Simulation summary

At the DFT (LDA) level, V$_{O}^{0}$ (site 2 of 4) in copper zinc oxide Cu$_2$ZnO$_4$ [R3m] (28 atoms per supercell) shows a DOS near E$_F$ (about ±0.4 eV) of 0.612 states/eV per atom.
According to DFT-PBEsol, the Fe-Pd-Ni compound Fe$_4$PdNi$_5$ [Pmmm] has a DOS near E$_F$ (about ±0.4 eV) of 0.882 states/eV per atom, a spin polarisation in the vicinity of the Fermi level of -37.91 %, a Voigt–Reuss–Hill shear modulus of 93.30 GPa, a Hill-averaged Young's modulus of 244.1 GPa, a largest atomic spin magnetic moment of 2.761 Bohr magnetons and a Poisson's ratio (Voigt–Reuss–Hill average) of 0.308.
According to TASK, a neutral O vacancy (site 6 of 8) in CaLa3Ti4O12 [Pm] (40-atom cell) has a DOS near E$_F$ (about ±0.4 eV) of 0.404 states/eV per atom.
According to DFT-r2SCAN, Fe$_{Pt}$ in Mg-Pt-In compound MgPt$_2$In [P4/mmm] (1 in every 16 substituted) has a DOS near E$_F$ (about ±0.4 eV) of 0.308 states/eV per atom, a spin polarisation in the vicinity of the Fermi level of -3.03 %, a total spin moment per cell of 2.127 Bohr magnetons and a largest atomic spin magnetic moment of 2.746 Bohr magnetons.